According to r2SCAN, AcZnAsO in P4/nmm has an electron effective mass m* of 0.22 m0. At the HISS level, Pb4CdS5 in I4/m shows an electron effective mass m* of 0.23 m0. At the r²SCAN+rVV10 level, a freestanding sheet of germanium(II) oxide (GeO) in Pca21 (1 layer) shows an electron effective mass m* of 0.95 m0. At the LDA level, Al4Se3S3 in Cm shows an electron effective mass m* of 0.50 m0. At the r²SCAN+SOC level, BaCuPS4 in I-4 shows an electron effective mass m* of 1.65 m0. According to optB88-vdW, CdMg2ZnTe4 in Pmm2 has an electron effective mass m* of 0.13 m0. According to PBEsol, Al3GaS4Se2 in Cm has an electron effective mass m* of 0.43 m0. At the PBEsol+D3(BJ) level, a freestanding sheet of MgSb2F8 in C2/m (2 layers) (remark: doubtful) shows an electron effective mass m* of 2.90 m0. According to PBEsol, Ag3AuO6 in P1 has an electron effective mass m* of 0.90 m0. At the r2SCAN level, InGeBr3 in R-3 (remark: doubtful) shows an electron effective mass m* of 0.50 m0. According to PBEsol, AlInGa2O6 in P31 has an electron effective mass m* of 0.35 m0. At the LDA+U level, CoS2Cl2 in C2/m (remark: doubtful) shows an electron effective mass m* of 0.70 m0. According to r²SCAN+D3(BJ), SrPtO3 in R-3 has an electron effective mass m* of 3.47 m0. According to r²SCAN+D3(BJ), a freestanding sheet of Hf2SSe3 in P2/m (1 layer) has an electron effective mass m* of 0.37 m0. According to mBEEF, Cs2SnHgBr6 in R-3 (remark: doubtful) has an electron effective mass m* of 0.19 m0. At the LDA level, a freestanding sheet of arsenic(III) selenide (As2Se3) in P-3m1 (3 layers) shows an electron effective mass m* of 0.09 m0. At the LDA level, Al2Ga3N3As2 in C2 shows an electron effective mass m* of 0.12 m0. At the rMS-RPBEl level, CdZn2STe2 in I-4m2 shows an electron effective mass m* of 0.10 m0. At the PBEsol level, KLiCrO4 in I-4 (remark: doubtful) shows an electron effective mass m* of 4.64 m0. According to r2SCAN, Ca4AlGa3O10 in C2 has an electron effective mass m* of 0.39 m0. At the r²SCAN+D3(BJ) level, tribarium silicate (Ba3SiO5) in P-43m shows an electron effective mass m* of 0.43 m0. According to r²SCAN+D3(BJ), Al2InGaTeSe3 in Pm (remark: doubtful) has an electron effective mass m* of 0.37 m0. According to vdW-DF-C09, PbAl2TiO6 in C2/c has an electron effective mass m* of 1.51 m0. According to MGGAC, Ba2Ta2O7 in C2/m has an electron effective mass m* of 0.56 m0.